Crystal  Space group  Method  Magnitude of the valence-band spin splitting [meV]  Valence-band spin-splitting strength αv [eV Å]  Conduction-band spin splitting [meV]  CB spin-splitting coefficient α [eV Å]
HgSiF6  R-3  r²SCAN + SOC  0.00  0.00  0.00  0.00